First-principles data

Within RPBE on rescaled r2SCAN geometries, the B-F pair (interstitial B and F on Cu's site) in Cu [Fm-3m] (108-site supercell) (remark: not checked against measurements; the lone B has another site of nearly the same energy; the interaction reaches far, so further shells and periodic images may matter; only an order of magnitude, with no vibrational entropy) is found to have a base-10 logarithm of the mass-action constant for pair formation at 100 °C (dilute solution, concentrations per host atom) of 10.6 and a base-10 logarithm of the mass-action constant for pair formation at 400 °C (dilute solution, concentrations per host atom) of 5.6.